We ran PET-MAD-S 1.6+D3(BJ) (machine-learned potential) on monoclinic BiSbSeTe₂ (C2/m, monoclinic) and found that its lowest optical phonon frequency at Γ (imaginary shown as negative) is 37.72 cm^-1.
We ran HSE06@PBE on hexagonal WS₂ (P6₃/mmc, hexagonal) and found that its calculated bandgap is 1.3 eV. Measurements on it find a band gap of 1.32 eV (indirect, bulk).
When As substituting for P in ZrRuP (Pnma) (12.5% As) is calculated with PBEsol, the average DOS within approximately ±0.4 eV of the Fermi level is 0.553 states/eV per atom.
When a neutral As-on-In antisite (site 6 of 6) in monoclinic In₂PAs (Pm, monoclinic) (24-atom simulation cell, with respect to the elemental phases) is calculated with PBEsol, the formation energy is 1.6 eV.
We ran PBEsol on the (11-20) face of w-BN (P6₃mc, hexagonal) (7.7 Å thick layer) (remark: doubtful: it includes the strain energy of another functional's geometry) and found that its surface energy per unit area is 2.5 J/m².
We ran PBEsol on the (101) face of CuAl2-type Zr₂Rh (8.4 Å thick layer) and found that its surface energy per unit area is 1.9 J/m².
We ran PBEsol on a neutral missing Ge atom in orthorhombic Ti₂SiGe (Pmmm, orthorhombic) (32-atom supercell) and found that its average outward breathing displacement of the defect's nearest neighbours is -0.038 Å and its maximum change in position of a host atom is 0.069 Å.
When the (010) surface of GeSiO4 (P21/c) (8.6 Å film) is calculated with HSE06@PBE, the calculated bandgap is 4.9 eV.
When the (10-10) face of trigonal Zr₂NbN₃ (P-3m1, trigonal) (8.3 Å thick layer) is calculated with PBEsol, the average DOS within approximately ±0.2 eV of the Fermi level is 0.556 states/eV per atom.
We ran r2SCAN on the (001) face of B1 NaCl (14.0 Å thick layer) and found that its valence band maximum below the vacuum level is 7.1 eV. Experiment gives NaCl (Fm-3m) an ionisation energy of 8.54 eV (photoelectric threshold).
We ran PBE on the (110) face of tetragonal ScAlN₂ (P4/mmm, tetragonal) (8.7 Å thick layer) and found that its valence band maximum below the vacuum level is 3.7 eV.
When the (110) face of cubic TiPdSi (F-43m, cubic) (4.1 Å thick layer) is calculated with PBEsol, the surface energy per unit area is 2.1 J/m².
We ran PBEsol on LaBiFe2O6 (R3) and found that its cell length a is 5.474 Å and its c is 13.08 Å.
When the (11-20) face of hexagonal Co₃Ge₂ (P-6m2, hexagonal) (5.8 Å thick layer) is calculated with MACE-MPA-0 (machine-learned potential), the surface energy per unit area is 1.4 J/m².
When the (110) surface of fluorite-type SrCl2 (Fm-3m) (22.0 Å film) is calculated with HSE06@PBE, the valence band maximum below the vacuum level is 7.1 eV.
We ran HSE06@PBE on the (11-20) face of trigonal Cd₂ZnTe₃ (P3m1, trigonal) (4.6 Å thick layer) and found that its calculated minimum vertical band gap is 2.722 eV.